LAK on r²SCAN geometries predicts that an O atom (bonded to 1 In and 2 Zn; 2.99 Å from the defect) at an O vacancy holding one H (charge +1; as H on metal; the missing O was bonded to 2 Ga and 2 Zn; nearest metals Zn at 1.7 Å, Ga at 1.7 Å, Ga at 2.3 Å, Zn at 2.6 Å and Zn at 3.6 Å) in amorphous InGaZnO4 (remark: such values missed their lab check; a learned potential made the glass) has a quadrupole coupling C_Q of ¹⁷O of 4.26 MHz.